crystal	functional	remark	P interstitial(cy) migration barrier along [1-10] [eV]	P interstitial(cy) migration barrier along [11-2] [eV]
grain boundary diffusion of P in bcc Mo along the Σ3(111)[1-10] symmetric tilt boundary	r2SCAN meta-GGA	this method missed its lab check	2.25	2.25